DFT results

| crystal | symmetry | system | theory | result |
|---|---|---|---|---|
| IrO2 (iridium oxide) | P42/mnm | +2.25% shear strain between [110] and [001] | PET-OMat-S (machine-learned potential) | energy relative to the unstrained cell 1.715 meV/atom; shear stress 2.273 GPa |
| NiAgCu12Ge2 | Imm2 | -3.6% biaxial strain in the (001) plane | PET-OMat-S (machine-learned potential) | energy relative to the unstrained cell 19.33 meV/atom; mean in-plane stress, positive in tension -7.205 GPa |
| In5AlP5Sb | Pmm2 | +2% uniaxial strain along [100] | r²SCAN | energy relative to the unstrained cell 2.881 meV/atom; uniaxial stress, positive in tension 1.772 GPa |
| Au2Ag2Ga | P4/mbm | -3% uniaxial strain along [110] | MACE-MPA-0 (machine-learned potential) | energy relative to the unstrained cell 3.739 meV/atom; uniaxial stress, positive in tension -2.069 GPa |